Simulation summary

According to HSE06, NiAuTe4 (P2/m, No. 10) has a calculated band gap of 0.00 eV. At the r²SCAN+rVV10 shifted to the HSE06 gap level, C10H6F4O4 (P2_1/c, No. 14) shows an onset of direct absorption at 1 per μm of 4.04 eV, a calculated onset above band gap of 0.02 eV, an onset of direct absorption at 10 per μm of 4.05 eV, a direct absorption at 589 nm of 0.00 per μm and an efficiency of an ideal solar cell 0.5 μm thick by direct absorption of 0.0 %.